Computed values

When monoclinic Sr₃Ba₃AsP₂Br₃ [Cm] is calculated with GAM (remark: doubtful: it includes the strain energy of another functional's geometry), the formation energy is -1.3 eV atom⁻¹.

When monoclinic MnAsS₄ [C2/m] is calculated with rVV10, the B_0 is 42 GPa.